Relaxed structures from a DFT study of interstitial H near the interface of amorphous Al2O3 on bixbyite In2O3(001)

They can include metastable forms and reference structures, such as a clean host or a free molecule. Learned potentials proposed many of the starting structures, and made any amorphous part.

A periodic cell (Al88HIn96O276, net moment 1 μB), relaxed in HSE06:
461
Lattice="10.1571 10.1571 0 -10.1571 10.1571 0 0 0 26.5713" pbc="T T T"
O -0.577 3.226 -0.002
O -3.719 3.991 0.179
O -3.717 14.15 0.176
O 1.943 4.494 0.258
O 1.944 14.65 0.26
O -6.289 9.492 0.364
O 3.869 9.491 0.362
In -7.479 7.783 0.956
In 2.677 7.783 0.954
In -2.29 2.69 1.126
In 0.084 4.951 1.088
In -2.546 7.761 1.15
In 0.21 9.842 1.079
In -2.29 12.848 1.124
In 0.084 15.11 1.088
In 0.21 19.999 1.08
In 2.709 2.793 1.245
In 7.611 7.761 1.15
In 2.709 12.95 1.246
In -4.803 5.439 1.274
In 5.354 5.439 1.273
In -4.868 10.735 1.253
In 5.289 10.734 1.253
O -0.847 1.244 2.107
O 1.193 6.432 2.144
O -3.845 9.097 2.134
O 6.312 9.096 2.136
O -0.848 11.402 2.105
O 1.193 16.59 2.145
O -5.969 14.207 2.244
O 4.188 14.207 2.245
O -6.152 6.798 2.333
O 4.005 6.798 2.332
O -8.445 9.172 2.419
O 1.712 9.172 2.417
O -1.42 4.135 2.486
O -3.361 6.348 2.53
O -1.083 8.668 2.478
O -1.42 14.293 2.486
O -3.362 16.505 2.53
O -1.083 18.825 2.478
O -6.497 11.503 2.556
O 3.661 11.502 2.556
O -3.663 11.89 2.633
O 6.495 11.888 2.635
O 1.368 3.634 2.686
O 1.368 13.792 2.686
In 2.649 5.247 3.321
In -2.335 10.285 3.331
In 7.822 10.284 3.333
In 2.649 15.405 3.322
In -0.181 2.676 3.689
In -4.637 7.769 3.672
In 0.48 7.761 3.652
In 5.521 7.768 3.673
In -0.182 12.834 3.688
In 0.48 17.918 3.654
In -5.247 12.841 3.769
In 4.912 12.841 3.769
In -7.495 10.315 3.998
In 2.663 10.314 3.997
In -2.366 5.227 4.066
In -2.366 15.385 4.066
O 1.347 1.702 4.842
O -1.051 6.809 4.806
O -6.153 8.729 4.76
O 4.005 8.729 4.76
O 1.347 11.859 4.838
O -3.718 13.841 4.83
O 6.44 13.84 4.829
O -1.051 16.968 4.809
O 3.655 4.139 4.915
O 1.727 6.361 4.881
O -3.369 9.192 4.856
O 6.789 9.191 4.859
O -1.413 11.434 4.869
O 8.745 11.432 4.872
O 3.655 14.297 4.914
O 1.727 16.519 4.882
O -3.838 6.441 5.236
O 6.319 6.441 5.237
O -8.907 9.113 5.21
O 1.252 9.113 5.208
O -0.954 4.036 5.262
O -6.061 11.494 5.282
O 4.097 11.494 5.282
O -0.955 14.194 5.262
In 0.153 0.497 6.229
In -2.382 2.697 6.234
In 2.684 2.707 6.233
In 0.156 5.588 6.226
In -7.487 7.78 6.219
In -2.403 7.782 6.212
In 2.67 7.779 6.217
In 7.753 7.782 6.216
In -4.931 9.969 6.212
In 5.228 9.969 6.213
In 0.153 10.655 6.224
In -2.383 12.856 6.232
In 2.684 12.864 6.23
In -4.94 15.06 6.244
In 5.218 15.06 6.242
In 0.156 15.747 6.227
O 1.267 4.051 7.209
O -6.063 6.442 7.198
O 4.093 6.441 7.199
O -0.977 9.123 7.174
O -3.818 11.521 7.182
O 6.341 11.519 7.183
O 1.268 14.209 7.206
O -0.976 19.28 7.185
O -6.517 9.206 7.545
O 3.641 9.205 7.544
O -1.041 1.727 7.642
O -3.361 4.127 7.556
O -1.426 6.365 7.553
O 1.334 6.818 7.644
O -3.75 8.756 7.62
O 6.407 8.756 7.625
O -8.443 11.442 7.59
O 1.714 11.442 7.584
O -1.041 11.886 7.637
O -3.363 14.283 7.558
O -1.426 16.522 7.557
O 1.333 16.976 7.648
O -6.133 13.826 7.676
O 4.025 13.826 7.674
In 2.678 5.245 8.438
In -2.404 10.327 8.401
In 7.754 10.325 8.408
In 2.681 15.403 8.435
In 0.498 2.704 8.768
In -5.295 7.797 8.75
In -0.209 7.787 8.76
In 4.857 7.795 8.75
In -4.588 12.864 8.777
In 0.496 12.863 8.762
In 5.57 12.865 8.774
In -0.208 17.943 8.768
In -2.388 5.25 9.09
In -7.48 10.324 9.11
In 2.674 10.323 9.105
In -2.391 15.405 9.092
O -3.743 6.828 9.831
O 6.406 6.825 9.832
O -1.044 3.668 9.866
O 1.327 8.761 9.887
O -1.433 9.215 9.924
O 8.722 9.211 9.943
O -3.366 11.448 9.936
O 6.787 11.446 9.935
O -6.143 11.891 9.931
O 4.013 11.89 9.925
O -1.044 13.824 9.866
O 1.327 18.919 9.893
O 1.706 4.128 9.983
O 3.629 6.39 9.96
O 1.707 14.287 9.978
O 3.636 16.546 9.958
O -3.79 4.071 10.295
O -0.965 6.435 10.325
O -6.07 9.156 10.313
O 4.083 9.155 10.315
O 1.25 11.522 10.349
O -3.791 14.228 10.3
O -0.972 16.593 10.329
O 1.252 1.362 10.361
In -2.379 2.718 11.273
In 2.675 2.685 11.349
In 0.133 4.879 11.306
In -4.907 5.612 11.275
In 5.24 5.608 11.277
In -7.469 7.822 11.299
In -2.431 7.798 11.27
In 2.678 7.823 11.301
In 7.709 7.794 11.268
In 0.117 10.003 11.298
In -4.962 10.696 11.322
In 5.189 10.695 11.318
In 2.676 12.842 11.339
In -2.377 12.876 11.279
In 0.136 15.038 11.299
In 0.127 20.154 11.315
O -3.864 9.147 12.219
O 6.3 9.157 12.225
O -6.03 14.2 12.166
O 4.133 14.199 12.159
O 1.231 6.429 12.348
O 1.247 16.576 12.338
O -1.009 1.359 12.366
O -0.984 11.533 12.372
O -1.415 4.119 12.633
O -3.356 6.374 12.595
O -1.063 8.778 12.623
O -3.739 11.976 12.63
O 6.4 11.989 12.623
O -1.406 14.282 12.632
O -3.366 16.532 12.597
O -1.034 18.894 12.627
O 1.342 3.645 12.749
O -6.124 6.875 12.679
O 4.024 6.876 12.681
O -8.467 9.173 12.671
O 1.678 9.193 12.655
O 1.353 13.804 12.741
O -6.53 11.466 12.837
O 3.617 11.468 12.838
In 2.727 5.269 13.383
In -2.482 10.295 13.426
In 2.742 15.421 13.372
In 7.628 10.334 13.452
In 0.387 7.754 13.786
In 0.458 17.852 13.84
In -0.186 2.723 13.922
In 5.515 7.744 13.926
In -4.629 7.754 13.917
In -5.238 12.89 13.858
In -0.165 12.887 13.913
In 4.908 12.897 13.854
In -2.288 5.319 14.145
In -2.287 15.47 14.143
H -0.599 19.707 14.137
In -7.572 10.208 14.277
In 2.563 10.218 14.277
O 3.818 4.245 14.806
O 3.817 14.407 14.808
O -1.243 6.994 14.852
O -3.164 8.964 14.871
O 6.979 8.959 14.872
O -1.234 17.133 14.851
O 1.064 1.38 15.05
O -5.963 9.056 14.974
O 4.17 9.055 14.976
O -3.465 3.596 15.086
O 1.061 11.562 15.071
O -3.439 13.734 15.084
O 6.115 6.148 15.245
O -4.042 6.165 15.248
O 2.14 6.273 15.249
O -1.477 11.287 15.197
O -4.349 11.409 15.206
O 5.801 11.407 15.197
O 8.66 11.386 15.208
O 2.112 16.417 15.238
O -0.816 4.187 15.315
O -0.814 14.32 15.323
O 1.105 8.897 15.43
O 1.215 18.998 15.492
Al -2.899 12.166 15.788
Al 7.224 12.201 15.805
Al -2.157 8.072 15.944
Al 8.014 8.073 15.929
Al -0.006 0.15 16.041
Al -5.366 10.295 16.084
Al -0.014 10.327 16.086
Al 4.782 10.294 16.081
O -6.809 11.317 16.238
O 3.343 11.316 16.245
Al -4.141 4.765 16.256
Al 3.049 4.918 16.279
Al -4.131 14.901 16.251
Al 3.044 15.08 16.278
O 1.594 3.852 16.404
O 1.597 14.015 16.418
Al 1.918 2.073 16.711
Al 0.052 4.769 16.71
Al 1.666 7.287 16.665
Al 1.919 12.238 16.72
Al 0.054 14.931 16.71
Al 1.68 17.464 16.671
O -1.015 9.059 16.915
O -0.999 19.213 16.892
O -5.528 14.252 17.116
O 4.623 14.259 17.119
O 0.104 6.499 17.188
O 0.112 16.66 17.19
O -2.706 4.884 17.396
O -3.089 7.611 17.362
O 7.082 7.616 17.354
O -2.699 15.037 17.391
O 0.643 1.053 17.502
O 0.642 11.224 17.525
O 2.844 6.109 17.636
O -4.581 9.9 17.587
O 5.573 9.9 17.581
O -2.851 12.22 17.557
O 7.273 12.235 17.57
O 2.859 16.284 17.626
O 1.464 8.489 18.02
O 1.459 18.639 18.059
O -0.399 3.934 18.305
O -0.396 14.094 18.307
Al -2.167 3.483 18.414
Al -2.563 6.328 18.404
Al -0.293 8.139 18.355
Al -2.16 13.637 18.408
Al -2.56 16.484 18.395
Al -0.295 18.294 18.351
O 2.452 2.769 18.455
O 2.453 12.927 18.463
Al -4.3 8.3 18.581
Al 5.859 8.298 18.571
Al -5.988 13.358 18.556
Al 4.17 13.362 18.559
Al -3.645 10.975 18.72
Al 6.501 10.976 18.723
O -6.011 7.994 18.981
O 4.145 7.989 18.966
Al -9.397 10.853 19.245
Al 1.095 3.583 19.339
Al 2.604 8.709 19.345
Al 0.765 10.861 19.266
Al 1.095 13.745 19.341
Al 3.359 6.216 19.39
O -3.941 6.599 19.405
O 6.214 6.594 19.391
O -1.251 6.957 19.449
Al -7.552 8.712 19.369
O -5.145 11.974 19.381
O 5.006 11.974 19.384
Al 3.361 16.376 19.392
O -1.253 17.112 19.447
O -3.335 9.412 19.598
O 6.812 9.412 19.598
O -0.413 9.539 19.601
O -0.429 19.699 19.592
O -3.219 3.914 19.732
O 4.289 4.565 19.653
O -3.22 14.065 19.722
O 4.29 14.725 19.656
O -7.699 10.422 19.766
O 2.461 10.416 19.763
O -2.438 11.603 20.049
O 7.715 11.604 20.049
O 0.299 2.185 20.145
O 1.881 4.876 20.24
O 0.302 12.349 20.156
O 1.88 15.039 20.237
O 2.121 7.322 20.302
O 2.135 17.479 20.324
Al -4.209 5.32 20.602
Al -4.21 15.474 20.59
Al -1.914 9.835 20.656
Al 8.238 9.835 20.653
Al -6.226 11.177 20.776
Al 3.932 11.176 20.777
Al -3.669 12.728 20.918
Al 6.49 12.73 20.923
O -5.857 6.258 21.221
O 4.293 6.264 21.209
Al -1.585 6.786 21.254
Al -1.586 16.942 21.251
Al 3.692 4.246 21.411
Al 3.696 14.404 21.415
Al -0.898 2.262 21.543
Al -0.899 12.423 21.548
O -7.056 12.64 21.509
O 3.101 12.64 21.51
Al 1.672 6.163 21.634
Al 1.672 16.316 21.643
O -2.842 5.681 21.739
O -4.625 11.39 21.738
O 5.533 11.391 21.74
O -2.845 15.838 21.731
O -2.254 8.375 21.797
O 7.901 8.373 21.795
O -6.417 9.501 21.78
O 3.743 9.504 21.781
O -4.706 14.109 21.786
O 5.453 14.107 21.791
O -0.096 6.122 21.996
O -0.972 10.695 22.013
O 9.184 10.693 22.011
O -0.098 16.278 21.998
O -2.396 2.946 22.113
O -2.4 13.105 22.111
Al -6.167 7.718 22.194
Al 3.992 7.721 22.192
O 0.147 3.391 22.478
O 0.145 13.548 22.488
O 2.491 4.678 22.677
O 2.489 14.833 22.677
Al 1.823 2.864 22.804
Al 1.823 13.021 22.805
O 2.408 7.352 22.864
O 2.41 17.504 22.875
O -8.655 11.138 22.953
O 1.502 11.138 22.952
Al -3.207 4.244 23.089
Al -3.212 14.403 23.084
Al -7.212 10.162 23.21
Al 2.946 10.163 23.21
Al -3.211 8.31 23.339
Al 6.946 8.31 23.338
Al 0.012 0.091 23.403
Al -0.181 4.957 23.392
Al 0.014 10.249 23.405
Al -0.185 15.115 23.396
O -4.928 7.739 23.485
O 5.229 7.74 23.483
Al -4.422 11.36 23.482
Al 5.736 11.36 23.483
O 0.125 8.589 23.964
O -3.251 10.036 23.982
O 6.906 10.035 23.982
O 0.125 18.746 23.965
O -6.04 11.087 24.132
O 4.118 11.087 24.134
O -1.709 4.697 24.163
O -4.018 5.396 24.183
O -3.992 12.9 24.175
O 6.168 12.898 24.178
O -1.714 14.855 24.162
O -4.021 15.555 24.179
O -2.198 7.413 24.441
O -2.199 17.57 24.441
Al 1.77 7.711 24.542
Al 1.77 17.868 24.548
O 1.637 3.167 24.584
O 0.871 5.883 24.556
O 1.642 13.321 24.587
O 0.87 16.037 24.559
O -7.647 9.359 24.664
O 2.511 9.359 24.662
O -0.663 1.066 24.784
O -0.662 11.223 24.785
Al -5.319 6.358 24.899
Al 4.836 6.358 24.898
Al 2.324 4.87 25.151
Al -2.646 5.838 25.243
Al 2.324 15.026 25.153
Al -2.65 15.995 25.242
O 4.105 4.593 25.29
O 4.105 14.75 25.288
Al -0.693 7.799 25.404
Al -2.226 10.518 25.379
Al 7.931 10.517 25.38
Al -0.694 17.956 25.404
O 3.146 6.822 25.465
O 3.147 16.979 25.471
Al 0.469 2.266 25.579
Al 0.47 12.423 25.58
Al -4.894 13.436 25.584
Al 5.264 13.436 25.585
Al -6.926 10.642 25.758
Al 3.231 10.642 25.758
O -4.123 6.725 26.298
O 6.032 6.725 26.296
O 0.89 8.091 26.336
O -1.533 9.164 26.323
O 8.624 9.164 26.323
O 0.889 18.246 26.336
O -5.942 12.172 26.441
O 4.215 12.172 26.442
O -1.358 6.36 26.542
O -8.566 11.343 26.534
O -3.207 11.325 26.531
O 1.591 11.342 26.535
O 6.951 11.323 26.533
O -1.359 16.517 26.542
O -0.576 13.385 26.568

A periodic cell (Al88HIn96O276, charge -1), relaxed in HSE06:
461
Lattice="10.1571 10.1571 0 -10.1571 10.1571 0 0 0 26.5713" pbc="T T T"
O -3.696 3.986 0.179
O -3.725 14.141 0.179
O 1.942 14.647 0.228
O 1.94 4.485 0.25
O -6.289 9.482 0.359
O 3.869 9.477 0.367
In -7.483 7.768 0.942
In 2.672 7.774 0.957
In -2.284 2.681 1.13
In 0.084 4.945 1.087
In 0.207 9.83 1.083
In -2.294 12.843 1.127
In 0.091 15.103 1.069
In 0.212 19.993 1.075
In 2.708 2.789 1.242
In -2.55 7.749 1.151
In 7.614 7.756 1.15
In 2.71 12.956 1.232
In -4.81 5.428 1.259
In 5.353 5.434 1.275
In -4.873 10.726 1.254
In 5.285 10.727 1.258
O -0.844 1.239 2.102
O 1.192 6.426 2.145
O -3.846 9.09 2.135
O 6.313 9.091 2.13
O -0.851 11.394 2.106
O 1.194 16.584 2.135
O -5.972 14.203 2.243
O 4.188 14.201 2.242
O -6.153 6.792 2.323
O 4.003 6.793 2.333
O -8.442 9.167 2.409
O 1.71 9.164 2.422
O -1.417 4.132 2.487
O -3.369 6.338 2.526
O -1.086 8.659 2.478
O -1.418 14.29 2.478
O -3.362 16.502 2.526
O -1.082 18.823 2.474
O -6.498 11.5 2.553
O 3.656 11.503 2.553
O -3.666 11.884 2.635
O 6.493 11.885 2.635
O 1.368 3.633 2.681
O 1.367 13.791 2.674
In 2.647 5.244 3.325
In -2.336 10.28 3.334
In 7.824 10.282 3.331
In 2.649 15.402 3.318
In 0.484 17.915 3.647
In -0.181 2.678 3.69
In -4.638 7.763 3.671
In 0.479 7.758 3.658
In 5.517 7.768 3.671
In -0.181 12.833 3.684
In -5.246 12.839 3.77
In 4.909 12.84 3.771
In -7.494 10.312 3.995
In 2.658 10.318 3.998
In -2.368 5.229 4.066
In -2.364 15.382 4.061
O 1.35 1.706 4.832
O -1.054 6.812 4.808
O -6.15 8.728 4.756
O 4.001 8.73 4.757
O 6.783 9.193 4.846
O 1.346 11.866 4.84
O -3.717 13.843 4.826
O 6.437 13.844 4.826
O -1.05 16.964 4.792
O 3.656 4.139 4.913
O 1.725 6.363 4.883
O -3.369 9.19 4.857
O -1.412 11.434 4.869
O 8.743 11.44 4.862
O 3.654 14.298 4.914
O 1.73 16.519 4.875
O -3.839 6.442 5.236
O 6.316 6.44 5.228
O -8.899 9.114 5.199
O 1.25 9.118 5.21
O -0.954 4.042 5.261
O -6.06 11.494 5.278
O 4.09 11.496 5.279
O -0.951 14.193 5.255
In 0.156 0.502 6.219
In -2.384 2.706 6.233
In 2.686 2.709 6.235
In 0.152 5.593 6.234
In -7.483 7.783 6.218
In -2.405 7.785 6.22
In 2.667 7.785 6.222
In 7.752 7.783 6.203
In -4.928 9.972 6.214
In 5.221 9.972 6.208
In 0.155 10.663 6.233
In -2.381 12.859 6.232
In 2.683 12.87 6.239
In -4.939 15.065 6.245
In 5.216 15.064 6.249
In 0.156 15.748 6.222
O -0.979 19.282 7.138
O 1.271 4.058 7.207
O -6.063 6.448 7.203
O 4.09 6.447 7.195
O -0.976 9.129 7.176
O -3.816 11.526 7.179
O 6.334 11.529 7.166
O 1.267 14.217 7.212
O -6.514 9.212 7.543
O 3.635 9.216 7.546
O -1.43 16.522 7.535
O -1.037 1.735 7.626
O -3.364 4.134 7.556
O -1.428 6.372 7.557
O 1.331 6.824 7.647
O -3.752 8.762 7.625
O 6.398 8.757 7.605
O -8.44 11.444 7.575
O 1.716 11.451 7.592
O -1.037 11.897 7.639
O -3.358 14.288 7.554
O 1.333 16.982 7.634
O -6.129 13.834 7.673
O 4.021 13.833 7.678
In 2.68 5.252 8.444
In -2.402 10.336 8.405
In 7.745 10.337 8.38
In 2.678 15.416 8.446
In -0.213 17.952 8.744
In 0.494 2.712 8.766
In -5.303 7.809 8.766
In -0.205 7.796 8.77
In 4.855 7.807 8.751
In -4.581 12.877 8.782
In 0.497 12.878 8.778
In 5.567 12.872 8.786
In -2.394 5.257 9.1
In -7.475 10.335 9.108
In 2.685 10.342 9.121
In -2.379 15.408 9.09
O -3.746 6.842 9.837
O 6.406 6.828 9.817
O -1.049 3.679 9.853
O 1.335 8.775 9.893
O -1.425 9.228 9.925
O 8.714 9.214 9.863
O -3.355 11.465 9.933
O 6.782 11.455 9.917
O -6.135 11.907 9.925
O 4.013 11.904 9.943
O -1.034 13.838 9.881
O 1.33 18.92 9.878
O 1.702 4.14 9.984
O 3.632 6.403 9.959
O 1.702 14.311 9.992
O 3.623 16.567 9.967
O 1.269 1.371 10.329
O -3.801 4.086 10.299
O -0.965 6.447 10.328
O -6.079 9.17 10.324
O 4.095 9.168 10.319
O -3.785 14.242 10.3
O -0.961 16.591 10.295
O 1.252 11.54 10.356
In 7.701 7.803 11.238
In -2.382 2.716 11.279
In 0.125 4.878 11.315
In -4.918 5.63 11.287
In 5.247 5.625 11.288
In -7.498 7.838 11.327
In -2.426 7.812 11.273
In 2.689 7.838 11.311
In 0.125 10.018 11.307
In -4.955 10.715 11.318
In 5.21 10.702 11.346
In -2.36 12.902 11.286
In 0.148 15.091 11.334
In 0.109 20.158 11.259
In 2.668 2.694 11.35
In 2.673 12.868 11.356
O -3.848 9.174 12.211
O 6.313 9.163 12.248
O -6.034 14.217 12.159
O 4.109 14.237 12.173
O -0.972 1.371 12.276
O 1.231 6.439 12.343
O -0.97 11.555 12.381
O 1.219 16.642 12.41
O -1.068 18.873 12.496
O -1.423 4.135 12.618
O -3.358 6.394 12.598
O -1.057 8.796 12.622
O -3.728 12.005 12.618
O 6.4 11.987 12.617
O -3.357 16.536 12.595
O -6.128 6.906 12.686
O 4.028 6.89 12.686
O -8.484 9.241 12.667
O 1.682 9.206 12.665
O -1.392 14.307 12.652
O 1.336 3.642 12.758
O -6.506 11.494 12.822
O 3.594 11.49 12.843
O 1.367 13.844 12.768
In 2.72 5.28 13.382
In -2.473 10.326 13.427
In 2.731 15.476 13.436
In 7.786 10.29 13.457
In 0.392 7.766 13.785
In -5.22 12.93 13.843
In 4.911 12.926 13.817
In -0.216 2.712 13.938
In -4.615 7.782 13.906
In 5.539 7.785 13.925
In -0.148 12.912 13.929
In 0.349 18.055 13.854
In -2.277 5.337 14.146
In -2.267 15.507 14.163
In -7.537 10.241 14.254
In 2.563 10.236 14.294
H 9.57 9.581 14.629
O 3.813 4.258 14.803
O -1.239 7.022 14.846
O 3.923 14.477 14.835
O -3.152 8.999 14.867
O 6.968 9.022 14.913
O -5.911 9.122 14.936
O -1.24 17.16 14.901
O -3.496 3.672 15.034
O 4.166 9.064 14.977
O 8.533 11.624 14.996
O 1.085 1.353 15.078
O 1.06 11.576 15.092
O -3.414 13.777 15.088
O 6.095 6.17 15.239
O -1.466 11.308 15.204
O -4.313 11.464 15.178
O 5.686 11.5 15.248
O -0.78 4.263 15.29
O -4.018 6.245 15.274
O 2.12 6.277 15.253
O 2.165 16.344 15.318
O 1.103 8.901 15.441
O -0.778 14.334 15.357
O -8.728 8.758 15.564
Al -2.87 12.211 15.79
Al 7.147 12.273 15.754
Al -2.164 8.082 15.932
Al 8.04 8.153 15.95
Al -9.976 10.104 16.046
Al -0.019 10.335 16.095
Al 4.763 10.301 16.096
Al -5.331 10.356 16.05
Al -4.207 4.794 16.202
O -6.765 11.369 16.242
Al 3.044 4.925 16.278
O 3.289 11.249 16.315
Al -4.129 14.933 16.252
Al 3.101 15.082 16.319
O 1.596 3.854 16.422
O 1.658 14.006 16.468
Al 1.916 2.062 16.701
Al 0.059 4.789 16.708
Al 1.658 7.307 16.662
Al 0.123 14.936 16.731
Al 1.796 17.455 16.709
Al 1.913 12.225 16.77
O -1.025 9.064 16.916
O -0.932 19.164 16.977
O -5.523 14.269 17.115
O 0.1 6.516 17.212
O 4.638 14.225 17.154
O 0.228 16.637 17.252
O -2.743 4.881 17.357
O -3.09 7.64 17.368
O 7.075 7.645 17.352
O -2.697 15.068 17.397
O 0.693 0.988 17.501
O -4.505 9.975 17.534
O 0.614 11.222 17.549
O 7.271 12.235 17.537
O 2.842 6.121 17.633
O 5.565 9.908 17.592
O -2.823 12.259 17.561
O 3.077 16.359 17.64
O 1.442 8.494 18.032
O 1.496 18.63 18.117
O -0.413 3.934 18.29
Al -0.326 8.107 18.343
O -0.373 14.094 18.33
Al -2.186 3.492 18.375
Al -2.672 6.302 18.385
Al -2.14 13.678 18.408
Al -2.567 16.515 18.39
Al -0.237 18.237 18.388
O 2.453 2.76 18.46
Al -4.274 8.413 18.501
O 2.446 12.899 18.519
Al -5.99 13.356 18.543
Al 5.854 8.314 18.569
Al 4.156 13.361 18.593
Al -3.61 11.02 18.719
Al 6.517 10.983 18.704
O 4.142 7.989 18.971
O -5.95 8.194 18.995
Al -9.393 10.83 19.248
Al 1.085 3.572 19.322
Al -6.367 6.39 19.343
O -4.161 6.503 19.266
Al 2.595 8.696 19.342
Al 0.75 10.823 19.279
Al 3.36 6.211 19.383
O 6.213 6.604 19.398
O -1.362 6.935 19.437
Al -7.549 8.711 19.431
O -5.137 11.98 19.381
O 5.018 11.979 19.41
Al 1.081 13.699 19.402
O -1.249 17.088 19.456
O 4.288 4.561 19.649
O -3.32 9.427 19.584
O 6.819 9.421 19.596
O -0.427 9.496 19.62
O -0.399 19.663 19.64
O -3.231 3.913 19.714
O -3.211 14.068 19.728
O 4.241 14.723 19.698
O -7.708 10.423 19.817
O 2.454 10.395 19.778
O 7.729 11.607 20.039
O 0.292 2.174 20.13
O -2.436 11.601 20.066
O 1.869 4.864 20.232
O 0.277 12.296 20.183
O 2.119 7.309 20.3
O 2.29 17.366 20.283
O 1.815 14.846 20.471
Al -4.22 5.284 20.624
Al -4.207 15.472 20.587
Al -1.919 9.83 20.666
Al 8.244 9.824 20.651
Al 3.936 11.146 20.787
Al -6.222 11.177 20.775
Al -3.664 12.73 20.922
Al 6.472 12.712 20.906
O -5.723 6.322 21.227
O 4.291 6.253 21.212
Al -1.592 6.782 21.251
Al -1.587 16.935 21.255
Al 3.693 4.241 21.408
Al 3.629 14.348 21.413
Al -0.92 2.256 21.513
O -7.052 12.636 21.517
Al 1.668 6.148 21.627
Al -0.895 12.409 21.58
O 3.102 12.58 21.553
Al 1.69 16.284 21.609
O -2.849 5.679 21.71
O -4.623 11.388 21.741
O 5.544 11.361 21.744
O -2.848 15.835 21.739
O -2.274 8.366 21.799
O 7.895 8.366 21.796
O -6.412 9.495 21.793
O 3.744 9.486 21.791
O -4.705 14.106 21.785
O 5.43 14.081 21.789
O -0.103 6.118 21.986
O -0.991 10.679 22.037
O 9.168 10.694 22.015
O -0.088 16.285 21.995
O -2.413 2.943 22.098
O -2.397 13.105 22.119
Al -6.15 7.72 22.214
Al 3.987 7.708 22.194
O 0.133 3.383 22.46
O 0.15 13.529 22.535
O 2.482 4.673 22.669
Al 1.809 2.858 22.79
Al 1.83 12.992 22.84
O 2.578 14.8 22.813
O 2.409 17.484 22.848
O 2.402 7.339 22.863
O -8.664 11.134 22.951
O 1.489 11.109 22.965
Al -3.23 4.217 23.089
Al -3.214 14.403 23.085
Al 2.941 10.15 23.214
Al -7.217 10.166 23.208
Al 6.94 8.303 23.336
Al 0.003 0.089 23.398
Al -0.191 4.944 23.38
Al -3.217 8.304 23.351
Al 0.005 10.228 23.418
Al -0.19 15.119 23.391
O -4.932 7.75 23.526
O 5.224 7.728 23.486
Al 5.731 11.346 23.485
Al -4.425 11.354 23.484
O 0.122 8.569 23.969
O -3.255 10.03 23.989
O 6.901 10.025 23.989
O 0.123 18.741 23.957
O -6.044 11.085 24.135
O 4.116 11.07 24.14
O -1.72 4.683 24.151
O -4.024 5.392 24.17
O -3.992 12.892 24.178
O 6.163 12.886 24.181
O -1.718 14.859 24.161
O -4.025 15.547 24.183
O -2.197 7.397 24.439
O -2.202 17.567 24.441
O 0.86 5.871 24.549
Al 1.764 7.697 24.541
Al 1.77 17.85 24.526
O 1.625 3.163 24.572
O 1.665 13.265 24.618
O 0.868 16.026 24.553
O -7.648 9.347 24.653
O 2.509 9.342 24.668
O -0.667 1.059 24.785
O -0.665 11.202 24.8
Al 4.83 6.348 24.897
Al -5.315 6.356 24.904
Al 2.316 4.86 25.142
Al 2.347 14.994 25.098
Al -2.65 5.822 25.238
Al -2.654 15.995 25.241
O 4.097 4.58 25.279
Al -0.696 7.78 25.408
Al -2.231 10.504 25.389
Al 7.928 10.51 25.381
O 4.134 14.75 25.358
O 3.149 16.974 25.448
Al -0.694 17.952 25.398
O 3.138 6.807 25.462
Al 0.466 2.259 25.574
Al 0.468 12.399 25.594
Al -4.899 13.429 25.583
Al 5.277 13.418 25.602
Al -6.929 10.63 25.754
Al 3.228 10.626 25.763
O -4.113 6.718 26.296
O 6.027 6.718 26.295
O 0.885 8.076 26.34
O -1.54 9.146 26.325
O 8.623 9.158 26.322
O 0.888 18.24 26.329
O -5.944 12.164 26.442
O 4.219 12.156 26.446
O -1.358 6.344 26.54
O -8.566 11.336 26.525
O -3.209 11.314 26.538
O 6.947 11.319 26.533
O -1.361 16.513 26.538
O -0.575 3.219 26.568
O 1.587 11.317 26.551
O -0.582 13.371 26.567
